With DFT (PBEsol), we obtain for ZrTiAl6 (P4/mmm, No. 123) a net magnetization of 0.0 μB/atom. Calculations on KY4CoNi2C9 (Pmn21, No. 31) with r2SCAN meta-GGA yield a net magnetization of 0.0 μB/atom.